crystal; space group; system; theory; remark; result
wurtzite Al0.67Sc0.33N with Ga on 8.33% of the cation sites; -; (0001) film at 0% biaxial strain, one quasi-random Al28Sc16Ga4N48 cell, lowest unconstrained path found for polarization reversal in 48 formula units; r2SCAN+rVV10; not checked against measurements; polarization reversal barrier 67.6 meV per formula unit
CH₃I* dissociation to CH₃* + I* on Si-terminated IrSi(011) (cell axes ordered b < a < c); -; -; harmonic transition-state theory on optB88-vdW//rev-vdW-DF2; the same calculation in rev-vdW-DF2 missed its lab check on barriers; "log10 of the forward rate coefficient in s⁻¹ at 200 °C 6.6; log10 of the forward rate coefficient in s⁻¹ at 300 °C 7.6; log10 of the forward rate coefficient in s⁻¹ at 400 °C 8.3; 300 °C reverse rate constant per site at unit coverages, log10(k/s⁻¹) -6.9; log10 of the reactive sticking probability at 300 °C -2.2"
step from cyclo[C(C(C)(CH₃))CHCHC(CO)CHCH]* and O* (initial state) to cyclo[C(C(C)(CH₂))CHCHC(CO)CHCH]* and OH* (final state) on the Ru(101̄1) facet; -; -; rev-vdW-DF2; -; "d_TS(C-H), breaking bond 1.42 Å; H-O separation at the saddle point for the nascent bond 1.19 Å; absolute value of the transition-state imaginary frequency, frozen slab 1213 1/cm; net Bader charge on the adsorbate in the activated complex -2.17 e; change in forward activation energy on including zero-point energy -0.14 eV"
amorphous SiO₂ with 4.1 OH/nm²; -; "reaction O-H* + Hf(MeCp)2Me(OMe) → O-Hf(MeCp)2Me* + MeOH (Hf(MeCp)2Me(OMe) = methoxo(methyl)bis(methylcyclopentadienyl)hafnium) at a full inhibitor layer of acetic acid (bound by AcOH + OH* → C2H3O2* + H2O; 3.4 per nm²), less one molecule per cell,, cell footprint 1.45 nm², gas pressure set to 10 Pa"; transition-state theory on ωB97M-V//r2SCAN+rVV10; "not checked against measurements; one patch of a glass that a learned potential made; the slab has a lower form; with estimated vibrations"; log k (base 10, k in s⁻¹) for the surface reaction from the adsorbed state at 250 °C 2.1
tetragonal BaTiO3; P4mm; Co on Ba's site; r2SCAN with HSE06 band edges; "the perfect host is probably unstable at 0 K; a further charge may be stable; this method missed its lab check"; "highest stable charge state 2 e; lowest stable charge state 0.00 e"
ZnInGaO₄ (IGZO); #160; iron-on-gallium substitution (Fe_Ga); DD-RSH-CAM; this method missed its lab check; "highest stable charge state 1 e; lowest stable charge state 0.00 e"
ordinary carbon-carbon bond near the boundary between SiO₂ and the polar faces of the 4H polytype of SiC (model 4); -; 1.1 Å from the SiO₂/4H-SiC(0001) Si-face interface (interface 1), on the 4H-SiC side; TASK; "one site in one model; one charge is only metastable; the defect moves or rebonds away from this site; the same calculation in HSE06 missed its lab check"; "trap energy E_T − E_V for the +2/0 transition, with E_V of 4H-SiC -0.44 eV; trap energy E_T − E_V for the +1/0 transition, with E_V of 4H-SiC -1.63 eV"
tetragonal (P42/nmc) Hf0.5Zr0.5O2 with Al on 12.5% of the cation sites, Ge on 6.25% of the cation sites and compensating vacancies on 3.12% of the O sites; -; stress-free, one quasi-random Hf13Zr13Al4Ge2O62 cell; r2SCAN+rVV10; "not checked against measurements; the tetragonal cell is distorted, and is tetragonal only on average"; "Hill bulk modulus, B_H 197 GPa; G_VRH 82 GPa"
Mo(N(CH3)2) adsorbed on Si-terminated tetragonal MoSi2(112); -; -; r2SCAN+rVV10//rev-vdW-DF2; the same calculation in rev-vdW-DF2 missed its lab check; formation energy taking Mo(s), CH₄(g), NH₃(g) and H₂(g) as the reference states 1.07 eV
bare W(110); -; "reaction [C3H7O]* + Hf(NMe2)4 → NMe2* + [C3H7O]Hf(NMe2)3 (Hf(NMe2)4 = tetrakis(dimethylamido)hafnium) at a full inhibitor layer of isopropanol (bound by iPrOH → C3H7O* + ½ H2; 4.0 per nm²), less one molecule per cell,, 1.48 nm² cell"; r2SCAN+rVV10; "not checked against measurements; from a constrained structure, not a true saddle"; "saddle-point energy relative to the isolated reactants 0.62 eV; barrier height measured from the adsorbed state 1.34 eV"
ordered Sc₀.₁₂₅Al₀.₈₇₅N; #8; indium-on-aluminum substitution (In_Al), ordered-alloy cell, site 2a, N coordination number 4, mean distance to these N atoms 1.91 Å, with elemental reference states as the atomic chemical potentials; r2SCAN with HSE06 band edges; not checked against measurements; "E_form (E_F at midgap) 3.33 eV; equilibrium charge state for a mid-gap Fermi level 0.00 e"
gas-phase ion-pair formation e⁻ + SiEtCl2 → SiCl2⁻ + C2H5⁺ + e⁻; -; -; r2SCAN-D4//ωB97X-D3(BJ); not checked against measurements; thermochemical threshold E_th(0 K) 8.90 eV
amorphous Al₂O₃ with 7.2 OH/nm²; -; "MoO2Cl2 adsorbed on a full inhibitor layer of butyltrihydroxysilane (bound by Si(nBu)(OH)3 + OH* → SiC4H11O3* + H2O; 3.6 per nm²), less one molecule per cell,, cell footprint 1.11 nm², gas pressure set to 10 Pa"; transition-state theory on optB88-vdW//r2SCAN+rVV10; "not checked against measurements; one patch of a glass that a learned potential made; the reference layer relaxed to a lower form; the slab has a lower form; with estimated vibrations"; log10 θ_mol,eq (fractional, non-reactive) at 400 °C -6.1
C₂F₄⁺ formation from gas-phase C₂F₅ (e⁻ + C₂F₅ → C₂F₄⁺ + F + 2e⁻); -; parent molecule: pentafluoroethyl radical; CCSD(T)//ωB97X-D3(BJ); not checked against measurements; thermochemical threshold E_th(0 K) 13.15 eV
TiSi (titanium monosilicide); #62; (201) face, outer planes as cut: TiSi/Ti/Ti/TiSi at depths of 0.0/0.6/0.7/1.3 Å, axes: 6.5 × 3.6 × 5.0 Å; r2SCAN+rVV10//rev-vdW-DF2; not checked against measurements; E_vac − E_F 4.06 eV
amorphous MoO3 with 4.1 OH per nm² (a model of molybdenum's native oxide); -; "HfCl4 adsorbed on a full inhibitor layer of butanethiol (bound by BuSH + OH* → C4H9S* + H2O; 4.1 per nm²), less one molecule per cell,, 1.46 nm² cell"; transition-state theory on HSE06-D3(BJ)//r2SCAN+rVV10; "not checked against measurements; one patch of a glass that a learned potential made; with estimated vibrations"; "Arrhenius activation energy for molecular desorption (250 °C) 1.31 eV; log10 of the molecular desorption rate constant in s⁻¹ at 150 °C 2.2; log10 of the molecular desorption rate constant in s⁻¹ at 250 °C 5.2; log10 of the molecular desorption rate constant in s⁻¹ at 350 °C 7.2"